With MACE-MPA-0 (machine-learned potential), we obtain for Sn2Si3C4Ge in R3m (+0.5% biaxial strain in the (0001) plane) a V/N of 14.9 Å³ per atom.

With r²SCAN, we obtain for cubic Cs2PbClF6 in Fm-3m, cubic a V/N of 22.7 Å³ per atom.